CAM-B3LYP gives NaAgCdSeS (space group P3m1) (1 + 1 superlattice) a calculated band gap of 3.1 eV.
LDA+U predicts that MgMnMo2O8 (space group P-1, #2) (superlattice, 2/2 stacking) (remark: not the ground state) has a calculated band gap of 1.1 eV.
hybrid DFT (HSE06) gives BaFeCoP2 (space group I-4m2) a calculated band gap of 0.0 eV.
HSEsol predicts that TlAlPAs (space group Pmm2, #25) has a calculated band gap of 0.7 eV.
DFT-PBEsol gives CdHgS2 (space group P4/mmm) (3 + 3 superlattice) a calculated band gap of 0.0 eV.
HSE06+D3 gives a two-dimensional crystal of germanium monophosphide (two stacked monolayers, same orientation, phosphorus above deeper-lying phosphorus) a calculated band gap of 1.5 eV.
hybrid DFT (HSE06) predicts that Ca2Sn4Se3S3 (space group P2/c, #13) (superlattice, 2/2 stacking) has a calculated band gap of 0.8 eV.
hybrid DFT (HSE06) predicts that Ta2AsP (space group Pmm2, #25) (superlattice, 2/2 stacking) has a calculated band gap of 0.0 eV.
In experiments on Mo (Im-3m), the band gap is 0 eV (a metal, no gap). r2SCAN+rVV10 gives Mo (space group P6/mmm) a calculated band gap of 0.0 eV.
HISS gives Cr2Co (space group Fd-3m, #227) a calculated band gap of 0.0 eV.
vdW-DF gives CsRb3Pt2Bi4 (space group Amm2, #38) a calculated band gap of 0.3 eV.
In the lab, Ti (P63/mmc) shows a band gap of 0 eV (a metal, no gap). WC gives omega-phase titanium a calculated band gap of 0.0 eV.
LDA+U predicts that MgSnSb2 (space group I-42d) has a calculated band gap of 0.3 eV.
DFT (LDA) predicts that L12 TiIr3 has a calculated band gap of 0.0 eV.
PBEsol0 gives Sr6SnSiO2 (space group P4/mmm) (2 + 2 superlattice) (remark: doubtful: differences from other cells or methods may come from unequal k-meshes, smearings or other settings) a calculated band gap of 0.7 eV.
r2SCAN+D3(BJ) predicts that ZrTiSe2H2Br2 (space group R3m, #160) (superlattice, 2/2 stacking) has a calculated band gap of 1.2 eV.
hybrid DFT (HSE06) gives SnGeO4 (space group Cmmm, #65) a calculated band gap of 3.1 eV.
hybrid DFT (HSE06) predicts that Ga2PSb (space group C2/m) has a calculated band gap of 0.0 eV.
GAM gives VCoSi2 (space group P4/nmm, #129) a calculated band gap of 0.0 eV.
DFT-PBEsol predicts that Ir3Si2 (space group P-3m1, #164) has a calculated band gap of 0.0 eV.
DFT (LDA) predicts that PdAu (space group R-3m, #166) (superlattice, 4/4 stacking) has a calculated band gap of 0.0 eV.
hybrid DFT (HSE06) predicts that Ti2SeS (space group P-3m1, #164) (superlattice, 2/2 stacking) has a calculated band gap of 0.0 eV.
M08-HX predicts that RbKNb2O6 (space group Amm2, #38) (superlattice, 2/2 stacking) has a calculated band gap of 6.9 eV.
DD-PBE0 gives CsRbAg2Cd2Se4 (space group P-4m2, #115) (superlattice, 2/2 stacking) a calculated band gap of 1.6 eV.